DFT results

We ran hybrid DFT (HSE06) on W2Co3PtNi2 (space group #25) (uniaxial [001] strain of +1.5%, laterally clamped) and found that its electronic DOS in a window of about ±0.2 eV centered on the Fermi energy is 0.448 states/eV per atom, its ΔE vs. the undeformed cell is 3.289 meV/atom and its uniaxial stress (+ tensile, − compressive) is 5.569 GPa.
When AuVTe2 (space group #166) (pressure: 15 GPa) is calculated with PBEsol+DMFT, the largest persistent d-electron local moment in the paramagnet is 0.359 μ_B, the max. d-shell μ_inst is 1.998 μ_B and the quasiparticle mass enhancement is 1.372.